MgPdIn (F-43m) | r2SCAN | volume 21.1 Å³ per atom
LiRu (P-3m1) | r2SCAN | volume 15.0 Å³ per atom
AgScS2 (Pnma) | r2SCAN | volume 20.0 Å³ per atom
LiBeAl3Si33C36 (Cm) | r2SCANh | volume 10.2 Å³ per atom
Zn8P2SeS3Br2 (P1) | HSE06 | volume 22.3 Å³ per atom
FeAlCrO4 (P4_122) | r2SCAN | volume 10.0 Å³ per atom
Sc2TaC2H2 (R-3m) | r2SCAN | volume 10.5 Å³ per atom
Y3Ni2C4I (Amm2) | r2SCAN | volume 15.8 Å³ per atom
PrZr2Ir2 (I4/mmm) | r2SCAN | volume 22.6 Å³ per atom
Na2Sr2Th3N6 (R-3m) | r2SCAN+rVV10 | volume 17.2 Å³ per atom
BaAl2HfO6 (C2) | r2SCAN | volume 14.5 Å³ per atom
Tl2Ni3Fe3Te6 (P1) | r2SCAN | volume 24.0 Å³ per atom